DFT results

## Sr3SnTi2O9 (space group #65)
DFT-PBEsol results
remark: doubtful
mean electron effective mass: 1.46 m_e

## ordered In0.5Al0.5N (space group #156)
optB86b-vdW results
mean electron effective mass: 0.14 m_e

## β-germanium nitride, +2.4% biaxial strain parallel to (0001), zero out-of-plane strain
DFT-r2SCAN results
mean electron effective mass: 0.21 m_e

## HfZr2TiO8 (space group P-4m2)
DFT-PBEsol results
mean electron effective mass: 1.23 m_e

## Ga4P3As (space group Pmm2)
DFT (LDA) results
mean electron effective mass: 0.34 m_e

## MgO (space group Fm-3m)
DFT (LDA) results
mean electron effective mass: 0.35 m_e

## LuGaO3 (space group C2/m)
DFT-PBE results
mean electron effective mass: 0.35 m_e

## alpha-aluminium phosphate, under +1.2% shear between [1-100] and [11-20]
optB88-vdW results
mean electron effective mass: 0.54 m_e

## ordered Ge0.5Si0.5C (space group #187), uniaxial strain ε = +0.5% along [0001]
PBE+D3(BJ) results
mean electron effective mass: 0.40 m_e

## ZrCl4 (zirconium tetrachloride) (space group #13), uniaxial strain ε = -3% along [100]
r²SCAN+rVV10 results
remark: doubtful
mean electron effective mass: 3.27 m_e

## NaLaHfSnO6 (space group #82), uniaxial strain ε = +0.8% along [110]
DFT-r2SCAN results
mean electron effective mass: 0.91 m_e

## PdZnP4 (space group #7)
DFT-PBEsol results
mean electron effective mass: 0.29 m_e